crystal  space group  case  theory  remark  result
reaction Co(CO)2* → Co(CO)* + CO* on Co/Si-terminated CoSi(100) precovered with 8.5 SiCl per nm²  -  supercell area of 1.17 nm²  RPBE//rev-vdW-DF2  this method puts whole depositions too far uphill; the layer rearranges into a higher form than its reference, and a lower one may exist; the search may have missed a lower arrangement of the layer  ΔE of reaction with adsorbates at infinite separation -1.06 eV
the reaction CH3CH(CH3)OH* → CH3CH(CH3)O* + H* on Rh(111)  -  -  optB88-vdW//rev-vdW-DF2  the same calculation in rev-vdW-DF2 missed its lab check  activation barrier relative to the adsorbed reactant 0.84 eV; TS energy vs. gas-phase reactant -0.06 eV
isolated system of one neutral iodine atom and one neutral iridium atom  -  vs. Ecm, classical scattering on the repulsive part of V(r), lowest state found  scalar-relativistic ωB97M-V  not checked against measurements  momentum transfer cross-section σmt at a collision energy of 100 eV 5.73 Å²; momentum transfer cross-section σmt at a collision energy of 300 eV 3.82 Å²; momentum transfer cross-section σmt at a collision energy of 1000 eV 2.21 Å²; momentum transfer cross-section σmt at a collision energy of 3000 eV 1.24 Å²
amorphous In-Ga-Zn oxide (In:Ga:Zn = 5:1:3)  -  In atom (bonded to 6 O at 2.13 to 2.37 Å), defect-free, quenched sample 1  r2SCAN with semicore states  such values missed their lab check, which had only other elements; a learned potential made the glass  ¹¹⁵In C_Q 196 MHz
monoclinic HfO2  P21/c  boron interstitial, net magnetization 1 μB (q = 0), 0 μB (q = -1)  r2SCAN  one charge is never the lowest (negative U)  generalised configuration coordinate offset ΔQ between the 0 and -1 charge states 5.95 amu^½ Å; largest shift in atomic position between the relaxed 0 and -1 charge states 0.73 Å
the aqueous cleavage of the Zr-O bond of Zr(OH)3-OSi(OH)3 (a cluster model of a silicate of Zr) by OH⁻  -  3 further explicit waters, etchant at 1 mol/L, hydrolysis  PBE0-D3(BJ)/SMD//B3LYP-D4  this method missed its lab check; includes the metal's uptake of water; the metal may hold too few waters; forms with a further bridge, which can be much lower, were left out  G_rel of the reactant complex (RC) at 25 °C, with the infinitely separated reactants set to zero -61.8 kJ mol⁻¹; ΔGTS relative to the free reactants for Zr–O bond scission at 25 °C -22.8 kJ mol⁻¹; ΔG of the product complex vs. separated reactants (25 °C) -42.0 kJ mol⁻¹
gaseous WO2(OH)  -  name: hydroxodioxotungsten  B2GP-PLYP-D3(BJ)//ωB97X-D3(BJ)  not checked against measurements  IE_v 9.50 eV; adiabatic ionization energy 8.91 eV; EA (vertical) 1.90 eV; adiabatic electron affinity Eea 2.11 eV; vertical detachment energy (VDE) of the anion 2.23 eV
gaseous GeF(dmamp)  -  name: (1-dimethylamino-2-methyl-2-propoxo)fluorogermanium  ωB97M-V//ωB97X-D3(BJ)  -  hole-orbital RMS radius (vertical ionisation) 1.9 Å
Sc(C2H4)Cl2(ads) on Al3Sc(111) with Al/Sc termination  -  -  rev-vdW-DF2  -  largest C-H bond length inside the adsorbate 1.12 Å; Sc-C bond length of the adsorbed species 2.40 Å; adsorbate C–C bond length 1.53 Å; Sc-Cl bond length of the adsorbed species 2.50 Å
reaction Cu(acac)2* → Cu(acac)* + acac* on Al-terminated θ-CuAl2(001) precovered with 2.7 C2H5 per nm²  -  1.83 nm² cell, acac: acetylacetonate  harmonic transition-state theory on rev-vdW-DF2  this method missed its lab check on clean surfaces' barriers; the surface itself rearranges; a bond is so stretched that an adsorbate may be little more than its pieces; it may split as it lands; the saddle has no imaginary mode on a rigid slab; may be too fast, as any rise to the separated fragments isn't counted  log10 kf(200 °C) in s⁻¹ 8.7; log10 kf(300 °C) in s⁻¹ 9.3; log10 kf(400 °C) in s⁻¹ 9.7
pristine aluminum (111) substrate  -  W atom (in F5W; bonded to 5 F, and to 2 Al of the surface) of reacted WF6 (split into F5W (on Al) and F (on Al)), 0.91 nm⁻² coverage  r2SCAN ΔSCF on r2SCAN+rVV10 geometries  its lab check passed, but had no case like this; its calibration, in a metal, may not carry over; other products may be lower; less sure for a transition metal in a compound  tungsten 4f7/2 electron binding energy below the Fermi level after calibration against a single experimental peak 32.99 eV
wurtzite AlN  P63mc  tungsten interstitial, minimum-energy geometry along the jump path  PBEsol  the supercell may bias an open shell's anisotropy; not checked against measurements  lowest diagonal component of the elastic dipole tensor in its principal axes, for charge state +2 and a Fermi level at the valence band edge (positive if it swells the crystal) 11.7 eV; intermediate principal value of the elastic dipole tensor (positive = expansive) for charge state +2, Fermi level at the VBM 21.1 eV; P1 in the +2 charge state for EF = Ev (elastic dipole principal values ordered P1 ≥ P2 ≥ P3, positive for dilatation of the crystal) 25.6 eV
Li2MgIn  Fm-3m  J ⟂ [110] within the (001) surface plane, single crystal, Fuchs-Sondheimer-type diffuse surfaces with p = 0  r2SCAN + a Boltzmann size-effect model  not checked against measurements; its bulk resistivity comes from a calculation that missed its lab check  film resistivity ρ at t = 5 nm, T = 295 K 17.3 μΩ-cm; film resistivity ρ at t = 10 nm, T = 295 K 13.4 μΩ-cm; film resistivity ρ at t = 20 nm, T = 295 K 11.1 μΩ-cm
H adatom overlayer on Mo(110)  -  supercell area of 1.12 nm²  rev-vdW-DF2  at best metastable in rev-vdW-DF2  E_f per adsorbate at 22.3 nm⁻² (average, referenced to H2(g)) -0.43 eV; E_f per adsorbate at 23.2 nm⁻² (average, referenced to H2(g)) -0.40 eV
gaseous MoO2(NMe2)2  -  -  PBE0-D3(BJ)  -  dipole moment of the molecule, μ 4.70 D; HOMO level -6.52 eV; theoretical ε_LUMO − ε_HOMO 5.05 eV; E_ZPE 447.7 kJ mol⁻¹; standard entropy S° at 298 K 458 J/(mol K); harmonic wavenumber of the most intense infrared absorption 1003 cm⁻¹
a-InGaZnO4 (low density, 5.24 g/cc)  -  O atom (bonded to 1 Ga and 2 Zn; 2.80 Å from the defect) at an O vacancy holding one H (charge +1; as H on metal; the missing O was bonded to 2 Ga and 1 Zn; nearest metals Ga at 1.9 Å, Zn at 2.7 Å, Ga at 3.1 Å, Zn at 3.2 Å and Ga at 3.3 Å)  r2SCAN  not checked against measurements; a learned potential made the glass; without the cell's charged background, about 0.2 eV higher per unit of positive charge; with the core hole its sign may differ  initial-state ΔBE(O 1s) vs. the O mean in the defect-free film -0.05 eV; change in the atom's initial-state O 1s binding energy on introducing the defect 0.11 eV
TaF4 on Si-terminated TaSi2(10-12)  -  -  rev-vdW-DF2  -  change in zero-point energy upon adsorption 0.03 eV; net QTAIM charge on the adsorbate -0.60 e; work-function difference between the surface with and without the adsorbate, one adsorbate per 1.53 nm² 0.17 eV; upper end of the adsorbate's harmonic vibrational spectrum 659 cm⁻¹
silanol-terminated SiO2(101) in the α-cristobalite structure, αOH = 4.9 OH/nm² (single silanols only)  -  reaction O-H* + SiMe3(NC4H8) → O-SiMe3* + pyrrolidine (first ligand exchange), 1.63 nm² supercell  HSE06-D3(BJ)//r2SCAN+rVV10  not checked against measurements  adsorption energy before reaction, E(adsorbed) − E(separated) -1.11 eV; overall reaction energy, from separated reactants to separated products -0.92 eV; reaction energy at the most stable site found, from separated reactants to separated products -1.02 eV
gas-phase abstraction Cu(iPr-amd) + OH → Cu(CH3CH(CH3)NC(CH2)NCH(CH3)CH3) + H2O  -  iPr-amd: N,N'-diisopropylacetamidinate  ωB97M-V//ωB97X-D3(BJ)  -  Eckart tunneling correction factor for the highest transition state at 100 °C 1; Eckart tunneling correction factor for the highest transition state at 200 °C 1; Eckart tunneling correction factor for the highest transition state at 300 °C 1; Eckart tunneling correction factor for the highest transition state at 400 °C 1
adsorbed NH3 on the (111) surface of iridium  -  supercell area of 1.03 nm²  optB88-vdW//rev-vdW-DF2  at best metastable in rev-vdW-DF2  ΔE_ads per adsorbate (mean, 6.8 nm^-2, negative = exothermic) -0.65 eV
diffusion of the interstitial H along the Σ3 (112)[1-10] symmetric tilt grain boundary in CsCl-type IrAl  -  -  RPBE  not checked against measurements  [1-10] migration barrier 0.81 eV; [11-1] migration barrier 1.00 eV; minimum migration barrier over directions, relative to the bulk value 0.26 eV; migration barrier in the easiest direction minus the bulk's, plus the segregation energy -0.67 eV
CH2C(C)CHC* → CH2CCHC* + C* on O-precovered Ru(0001) (9.8 O/nm²)  -  supercell area of 1.02 nm²  RPBE//rev-vdW-DF2  the layer rearranges into a higher form than its reference, and a lower one may exist; the barrier may be too high, as the path starts above the reactants' lowest state  activation barrier relative to the adsorbed reactant 2.09 eV; reverse activation energy relative to the separately adsorbed products 0.94 eV
amorphous In-Zn-O with In:Zn = 1:1  -  O atom (bonded to 2 In and 2 Zn; to 2 In and 1 Zn without the defect; 3.44 Å from the defect) at an O vacancy holding one H (charge +1; as H on metal; the missing O was bonded to 3 In and 1 Zn; nearest metals In at 2.0 Å, In at 2.3 Å, In at 2.5 Å, Zn at 2.6 Å and Zn at 2.6 Å)  r2SCAN  such values missed their lab check; a learned potential made the glass  ¹⁷O quadrupolar coupling constant C_Q -2.24 MHz; asymmetry parameter η of the electric field gradient tensor 0.76
an isolated pair of neutral O and Ni atoms  -  lowest electronic state found, spin-unrestricted  scalar-relativistic r2SCAN  -  number of unpaired electrons (nα − nβ) at r = 0.125 Å 0.00; number of unpaired electrons (nα − nβ) at r = 0.15 Å 0.00; number of unpaired electrons (nα − nβ) at r = 0.2 Å 0.00; number of unpaired electrons (nα − nβ) at r = 0.25 Å 0.00; number of unpaired electrons (nα − nβ) at r = 0.3 Å 0.00; number of unpaired electrons (nα − nβ) at r = 0.35 Å 0.00
Ga DB backed by three N atoms near the Al0.25Ga0.75N(0001)/Al2O3 interface  -  0.9 Å into the Al0.25Ga0.75N from interface 1, the Ga face, (0001), of Al0.25Ga0.75N against Al2O3, total charge 0, reaction: Ga-H + H2O → Ga-OH + H2  r2SCAN+rVV10  one path at one site in one model; the products have a lower arrangement; not checked against measurements  reverse activation energy 0.80 eV; reaction energy ΔEr (EFS − EIS) -0.03 eV
β-Ga2O3  C2/m  interstitial copper (Cu_i) diffusion, path: the lowest for long-range travel along one line, charge +2  r2SCAN  a rival form or path lies close; the supercell may bias an open shell's anisotropy; it may have changed its form; not checked against measurements  activation energy for migration under -2% biaxial strain in the (001) plane 0.535 eV
gas-phase dissociation MgHEt⁺ → MgH⁺ + C2H5  -  -  ωB97M-V//ωB97X-D3(BJ)  not checked against measurements  ΔE of dissociation at 0 K 1.32 eV
unsaturated bond on a Si atom bonded to three N atoms, close to the interface of Si3N4 on the polar faces of Al0.25Ga0.75N  -  5.1 Å into the amorphous Si3N4 from interface 2, the N face, (000-1), of Al0.25Ga0.75N against Si3N4, total charge 0, reaction: Si-H + H′2 → Si-H′ + HH′  r2SCAN+rVV10  one path at one site in one model; the products have a lower arrangement; not checked against measurements  energy of the final configuration relative to an isolated uncharged passivated centre and one H2 molecule in vacuum 2.07 eV
isolated system of one neutral selenium atom and one neutral indium atom  -  lowest electronic state found, unrestricted calculation  scalar-relativistic MP2  unlike r2SCAN's  number of unpaired electrons (nα − nβ) at r = 0.6 Å 1
amorphous In-Ga-Zn oxide (In:Ga:Zn = 2:1:3)  -  O atom (bonded to 2 In and 2 Zn at 1.91 to 2.43 Å), defect-free, quenched sample 1  r2SCAN  such values missed their lab check; a learned potential made the glass  ¹⁷O quadrupolar coupling constant C_Q -1.48 MHz; asymmetry parameter η of the electric field gradient tensor 0.88
dissociative ionization of gas-phase POF by electron impact to give PO⁺ + F + 2e⁻  -  -  PBE0-D3(BJ)//ωB97X-D3(BJ)  not checked against measurements  0 K thermochemical threshold energy 14.09 eV
gaseous AlCpCl2  -  10 Pa mixed with 100 Pa of N2  unimolecular rate theory on CCSD(T)//PBE0-D3(BJ)  the same calculation in ωB97M-V missed its lab check on main-group rates  decadic logarithm of the maximum total rate coefficient for single-step unimolecular decomposition in s⁻¹ at 100 °C -27.5; decadic logarithm of the maximum total rate coefficient for single-step unimolecular decomposition in s⁻¹ at 200 °C -17.6; decadic logarithm of the maximum total rate coefficient for single-step unimolecular decomposition in s⁻¹ at 300 °C -11.2; decadic logarithm of the maximum total rate coefficient for single-step unimolecular decomposition in s⁻¹ at 400 °C -6.7; lower-limit temperature for total one-step unimolecular decomposition at 0.01 s⁻¹ 555 °C